First-principles data

An Au interstitial in cubic La2O3 was studied in DD-RSH-CAM (remark: a lower state may be missing; spin-orbit coupling matters here, and is left out; the carriers may be the host's own; less sure for a partly filled d or f shell; r2SCAN misplaces the host's 4f levels; the host's gap may be too wide; the guest may have taken a host atom's site; this method missed its lab check), where its (+1/-1) transition level above the valence band equals 4.06 eV and its (+1/-1) transition level below the conduction band equals 2.16 eV. the Pt(111)/Pca2_1-Hf0.5Zr0.5O2(111)/Pt(111) junction in short circuit (6 cation planes thick, ordered alloy, fcc Pt strained to fit the film, abrupt single-domain model, polarization counted from cubic fluorite, with 1/2 O removed for each outermost cation at its top interface, polarized away from the top interface) was studied in r²SCAN+rVV10 (remark: not checked against measurements; an electrode reconstructed in the reference capacitor; includes any change in the interface's reconstruction), where its uncorrected oxygen removal energy at the stoichiometric interface with respect to O2 at 0 K equals 2.71 eV per O removed. An O atom (of a hydroxyl; neighbours Ga at 2.08 Å (which has 5 O), In at 2.18 Å (5 O), In at 2.38 Å (6 O); H at 0.989 Å; 0.99 Å from the defect) at interstitial H (charge +1; as a hydroxyl; nearest metals Ga at 2.4 Å, Zn at 2.5 Å, In at 2.6 Å, In at 2.8 Å and Zn at 3.4 Å) in In-Ga-Zn oxide (amorphous, 1:4:1 metal atomic ratio) (1 eV smearing, energy calibration from the experimental ZnO peak position) was studied in r²SCAN with half a core hole (remark: not checked against measurements; a learned potential made the glass), where its O K-edge peak absorption cross section (single peak) equals 1.39 Mb. Within RPBE on r²SCAN geometries, dissolved In in TiN (Fm-3m) (rich limits set by the pure elements or spontaneous vacancies, ignoring other compounds) (remark: not checked against measurements) is found to have an activation energy for interstitial diffusion at equilibrium under Ti-rich conditions, referenced to the most stable site of 10.33 eV and an activation energy for interstitial diffusion at equilibrium under N-rich conditions, referenced to the most stable site of 12.10 eV. A Zn atom (bonded to 4 O; to 3 O without the defect; 3.94 Å from the defect) at an O vacancy with one H 3.9 Å away (charge -1; as H on metal; the missing O was bonded to 3 Ga; the metals nearest to the vacant site are Ga at 1.3 Å, Ga at 1.5 Å, Zn at 1.8 Å, Zn at 3.2 Å and Zn at 3.3 Å) in amorphous Ga-Zn-O with Ga:Zn = 1:1 was studied in r2SCAN meta-GGA (remark: such values missed their lab check; a learned potential made the glass; metals trap two of the electrons), where its ⁶⁷Zn NMR quadrupolar coupling parameter C_Q equals 31.7 MHz and its EFG asymmetry parameter η equals 0.18. An ordered monolayer of the carboxylic acid C13H26O2 (R-COOH → RCOO* + ½ H2, R = dodecyl) on bare CoSi2(111), ending in a Si-Co-Si trilayer (4.1 molecules per nm², 2 per cell) was studied in optB88-vdW on rev-vdW-DF2 geometries (remark: this kind of calculation missed its lab check; such changes were mostly too negative; noisy by about 0.05 eV), where its Φ_coated − Φ_uncoated equals -2.56 eV. an additional tin atom in an a-C:H matrix with 36 atomic percent hydrogen (+1 charge state, Fermi level at the middle of the gap, averaged over supercells using the most stable site in each) was studied in PBEsol on r²SCAN geometries (remark: not checked against measurements; the glass is a bond-switching model; charge or spin leaves the guest in some cells), where its insertion energy relative to bulk Sn equals 2.49 eV and its solution energy relative to a free Sn atom equals -1.08 eV. Within PBEsol on HSE06 geometries, substitutional Li on the Al site in wurtzite AlN (charge -1, spin 1/2, about C3v symmetry, nucleus: N with 3 Al at 1.82 to 1.85 Å and 1 Li at 1.95 Å, 3.34 Å from the atom with the most spin, mean of 3 alike) is found to have an isotropic ¹⁴N hfcc of 2.58 MHz, an axial part b of the ¹⁴N hyperfine interaction (A∥ = a_iso + 2b) of 3.13 MHz and a Voronoi spin population of the atom of 0.064 electrons. Within DFT-LDA, Hf0.5Zr0.5O2 in the monoclinic P21/c phase with cation-site fractions of 3.12% La and 3.12% Gd and a compensating O-site vacancy fraction of 1.56% (σ = 0, single SQS configuration, Hf15Zr15LaGdO63) (remark: not checked against measurements) is found to have a relative energy with respect to the ferroelectric Pca2_1 phase of -22.7 meV per formula unit. SiCl2F2 adsorbed on the Si-terminated HfSi(210) surface (b < c < a) was studied in detailed balance with unit sticking on r²SCAN+rVV10//rev-vdW-DF2 (remark: the same calculation in rev-vdW-DF2 missed its lab check on binding energies), where its log10(k_d/s⁻¹) for desorption at 200 °C equals 10.4, its log10(k_d/s⁻¹) for desorption at 300 °C equals 11.3 and its log10(k_d/s⁻¹) for desorption at 400 °C equals 12.0. Within PBEsol ΔSCF on r²SCAN geometries, an added Si atom (bonded to 8 Mo at 2.50 to 2.96 Å; 0.3 Å into the electrode from the electrode's outer plane) at Si on Mo's site (0.3 Å into the electrode from the electrode's outer plane) in a stack of amorphous Al2O3 between Mo(110) electrodes with 6.2 more O per nm² (remark: atoms' shifts narrowly missed their lab check; one small model of the interface; the stack has a lower, rebuilt form) is found to have a Fermi-level-referenced Si 2p binding energy (calibrated with one measured line) of 99.37 eV. Al on Mg's site next to a vacancy of Mg in MgO (Fm-3m) (in its lowest form at each charge) was studied in DD-r²SCAN (remark: not checked against measurements), where its acceptor ionization energy (0/-1) equals 1.85 eV, its rate of change with pressure of E_T − E_V for the (0/-1) level equals 1 meV/GPa and its pressure coefficient of E_C − ε(0/-1) equals 64 meV/GPa. Within PBEsol on rescaled r²SCAN geometries, one Ar atom captured by the N monovacancy in TiAlN2 (I41/amd) (Ar environment Al_3Ti_3N_10) (remark: not checked against measurements; the small cell strains the interstitial, raising its energy) is found to have an interstitial Ar–vacancy binding energy without zero-point correction (positive = attractive) of 5.61 eV and a trapping energy of interstitial argon at the vacancy (positive if trapping is favourable, including r2SCAN zero-point energy) of 5.62 eV. Within r²SCAN-D4/SMD//B3LYP-D4, the aqueous-phase Si–N bond cleavage of Si(OSiH3)3–NHSiH3 (silicon oxynitride cluster) by F⁻ in the presence of NH4⁺ (3 extra explicit H2O, [preassociated etchant] = 1 M, associative mechanism) (remark: this method missed its lab check; the change with temperature is unreliable; ωB97M-V's Si-N barriers are far below those from measured etch rates) is found to have a log10 of the per-bond transition state theory rate in s⁻¹ at 80 °C with 1 M preformed etchant complex of 4.1. Within rev-vdW-DF2, the band of the rock of CH3 bonded to N (2 modes per cell) at the reacting site after the step NMe2* → NMe* + CH3* (earlier: NMe2 is adsorbed alone) on bare Ru(0001) (1.0 nm² cell) (remark: such values missed their lab check in r2SCAN+rVV10; the product may have lower forms) is found to have an intensity-weighted band centre (harmonic) of 1062 cm-1. A complex of substitutional F on the O site and substitutional S on the O site in alpha-quartz SiO2 (charge 0, spin 1/2, about C1 symmetry, nucleus: S with 2 Si at 2.07 to 2.11 Å, part of the defect, 2.11 Å from the atom with the most spin) was studied in HSE06 hybrid DFT (remark: this charge is never the stable one; the isotropic part lacks core polarization), where its ³³S Fermi contact hyperfine coupling equals 10.5 MHz and its anisotropic ³³S hyperfine parameter b (A∥ = a + 2b) equals 15.9 MHz. An O atom (bonded to 1 In, 1 Ga and 2 Zn; 2.62 Å from the defect) at an O vacancy holding two H (charge 0; as two H on metals; the missing O was bonded to 2 Ga and 2 Zn; nearest metals Zn at 1.9 Å, Ga at 2.0 Å, Ga at 2.1 Å, Zn at 2.4 Å and Zn at 3.4 Å) in amorphous In-Ga-Zn oxide (In:Ga:Zn = 1:3:2) was studied in r2SCAN meta-GGA (remark: such values missed their lab check; a learned potential made the glass), where its ¹⁷O quadrupolar coupling constant C_Q equals -2.75 MHz and its EFG asymmetry parameter η equals 0.40. S diffusion along the Σ5 (310)[001] symmetric tilt grain boundary in fcc Au was studied in RPBE (remark: the same calculation in r2SCAN missed its lab check), where its ΔE_seg (reference: most stable solute site in bulk Au, negative = segregation favored) equals -0.72 eV. A C atom (in C13H17HfO; bonded to 3 H and O) of reacted Hf(MeCp)2Me(OMe) (split into C13H17HfO (on Mo and O) and CH3 (on Mo)) on Mo(110) with half a monolayer of O adsorbed at three-fold hollows in a (2×1) pattern (adsorbed at an areal density of 0.55/nm²) was studied in r²SCAN+rVV10 (remark: other products may be lower), where its length of the shortest carbon–hydrogen bond equals 1.09 angstrom, its largest bonded C–H distance equals 1.10 angstrom, its C–O bond length equals 1.42 angstrom and its vertical offset Δz from the highest non-H atom of the pre-adsorption surface equals 2.0 angstrom. Within RPBE//rev-vdW-DF2, the reaction Al(CH3)3* → Al(CH3)2* + CH3* on Al-terminated RuAl(100) precovered with 3.1 (Cp) per nm² (periodic surface cell of 1.61 square nanometres) (remark: an adsorbed state may be short-lived; the barrier may be far too high, as the path may not begin at the reactant's lowest pose) is found to have an activation barrier for the back reaction starting from separately adsorbed products of 2.03 eV. adsorbed AlH(CH3)2 on Al-terminated Al3Ti(110) carrying 6.4 pre-adsorbed I per nm² (periodic surface cell of 1.4 square nanometres) was studied in RPBE//rev-vdW-DF2 (remark: the same calculation in rev-vdW-DF2 missed its lab check on clean surfaces; the surface itself rearranges; the layer rearranges into a lower form than its reference; an adsorbed state may be short-lived; the layer has a lower arrangement that the search missed; it binds differently on the clean surface), where its ΔE_ads relative to the clean surface (positive = weaker adsorption) equals 0.86 eV. An F atom (bonded to Al of the surface) of reacted CF2 (split into CF (on Al and O) and F (on Al)) on amorphous Al2O3 with 7.2 F atoms/nm² (adsorbed at an areal density of 0.90/nm²) was studied in PBEsol ΔSCF on r²SCAN+rVV10 geometries (remark: its lab check passed, but had no case like this; one small patch, and a learned potential made the glass; the surface is metastable, as it has a lower form; other products may be lower), where its BE(F 1s) relative to E_vac of the surface prior to adsorption (single-line experimental calibration) equals 691.49 eV. polar orthorhombic (Pca21) HfO2 with Y on 3.12% of the cation sites and F on 1.56% of the anion sites (σ = 0, single SQS configuration, Hf31YO63F) was studied in r²SCAN+rVV10, where its volumetric mass density equals 10.359 g/cc and its effective polar vibrational mode frequency equals 309 cm-1. An O atom (bonded to 3 In; to 3 In and 1 Zn without the defect; 2.71 Å from the defect) at interstitial H (charge +1; as a hydroxyl; nearest metals Zn at 2.5 Å, Zn at 2.5 Å, In at 2.7 Å, In at 3.0 Å and In at 3.0 Å) in amorphous In-Zn-O with In:Zn = 1:1 was studied in r2SCAN meta-GGA (remark: not checked against measurements; a learned potential made the glass; without the cell's charged background, about 0.2 eV higher per unit of positive charge; with the core hole its sign may differ), where its initial-state ΔBE(O 1s) vs. the O mean in the defect-free film equals -0.16 eV and its change in the atom's initial-state O 1s binding energy on introducing the defect equals -0.22 eV. A Ga atom (with a share of the trapped electrons; neighbours O at 2.11, 2.17 and 2.18 Å; nearest metal Ga at 3.08 Å; 3.15 Å from the defect) at interstitial H (charge -1; as a hydroxyl; nearest metals Ga at 2.5 Å, Ga at 2.6 Å, Ga at 2.9 Å, Ga at 3.2 Å and Ga at 3.2 Å) in amorphous Ga2O3 was studied in r2SCAN meta-GGA (remark: not checked against measurements; a learned potential made the glass; it may ionize in a larger cell; metals trap two of the electrons; without the cell's charged background, about 0.2 eV higher per unit of positive charge; with the core hole its sign may differ), where its initial-state ΔBE(Ga 1s) vs. the Ga mean in the defect-free film equals -0.91 eV and its change in the atom's initial-state Ga 1s binding energy on introducing the defect equals -1.24 eV. Within DFT-LDA, zincblende ZnO with 4.17% Co cation substitution (σ = 0, single SQS configuration, Zn46Co2O48) (remark: not checked against measurements; a structure has almost no gap, so the k-mesh may be too coarse) is found to have a total energy relative to the wurtzite structure of 10.7 meV per formula unit. An Al atom (in C4H10Al; bonded to 2 C, and to 2 O of the surface) of reacted AlEt3 (split into C4H10Al (on O) and C2H5 (on Zn)) on ZnO(0001) (wurtzite, hydroxylated, 5.6 bridging OH/nm²) (adsorbed at an areal density of 0.92/nm²) was studied in PBEsol ΔSCF on r²SCAN+rVV10 geometries (remark: not checked against measurements; the slab has an unscreened polarization field; other products may be lower), where its Al 2p3/2 core-level shift relative to Al bonded to 3 C in gas-phase AlEt3 equals -2.55 eV. the product complex of the gas-phase silylation Ir(acac)3 + SiH4 → Ir(SiH3)(acac)2 + Hacac (singlet; Hacac: acetylacetone (enol), acac: acetylacetonate) was studied in ωB97X-D3(BJ), where its distance between the H and O atoms that become bonded in the reaction equals 1.01 angstrom and its Mayer bond order for the hydrogen–oxygen bond established in the course of the reaction equals 0.86. a near-interface C dangling bond (three C–Si back bonds) in Al2O3/4H-SiC(0001) after Cl addition (1.1 Å from the Al2O3/4H-SiC(000-1) C-face interface (interface 2), on the 4H-SiC side) was studied in HSE06 hybrid DFT (remark: one site in one model; a lower structure may be missing; the passivant doesn't stay bonded at the defect; the defect moves or rebonds away from this site; its depth differs with its charge; this method missed its lab check), where its position of the -1/-2 charge transition level relative to the valence-band maximum of 4H-SiC equals 1.60 eV. Within r2SCAN meta-GGA, P on N's site next to interstitial F in wurtzite GaN (P63mc) (net spin 0 μB at charge +3 and 1 μB at charge +2, in a metastable form at charge +3) (remark: it has rearranged away from the named sites; one charge is never the lowest (negative U); one charge would lose its carrier to a band; such barriers missed their lab check, and real ones can be far lower) is found to have a Marcus barrier height for electron trapping at the defect with charge +3 of 2.10 eV, a classical hole-capture energy barrier from the crossing of the configuration-coordinate curves, initial charge +2 of 0.34 eV and a Marcus barrier for hole capture in charge state +2 of 0.33 eV. Within rev-vdW-DF2, CF3CHO adsorbed on the Rh (100) facet is found to have a length of the longest C-F bond within the adsorbed species of 1.36 angstrom. Within harmonic transition-state theory on RPBE//rev-vdW-DF2, *Ir(CH2CHCH2)(CO)3 → *Ir(CH2CHCH)(CO)3 + *H on NH*-precovered Ir(111), 5.6 NH* nm⁻² (periodic surface cell of 1.61 square nanometres) (remark: the layer has a lower arrangement that the search missed; the barrier may be far too high, as the path may not begin at the reactant's lowest pose; the layer rearranges into a higher form than its reference, and a lower one may exist; the search may have missed a lower arrangement of the layer; may be too fast, as any rise to the separated fragments isn't counted) is found to have a log10 of the probability of reaction per impinging gas molecule at 300 °C, provided the layer does not block it of -10.8.